Computed values

crystal	space group	method	formation energy per atom [eV/atom]
tetragonal Ce2ILaO4	P4/mmm, tetragonal	r2SCAN+U	-3.5
orthorhombic CuPuRbTe3	Cmcm, orthorhombic	r2SCAN+rVV10	-1.0
Y3Te2Se	I4/mmm	r2SCAN+rVV10	-1.7
monoclinic Ag7Ge4Sr3	C2/m, monoclinic	r²SCAN	-0.3
orthorhombic Cl4Cu2K	Fddd, orthorhombic	r2SCAN+rVV10	-1.1
trigonal Br2H2O2SrYb	P3m1, trigonal	r²SCAN	-2.1
Ni3Pd2AuSe8	R3m	r²SCAN	-0.3
Sr2AcRuO6	P21/c	r²SCAN	-2.6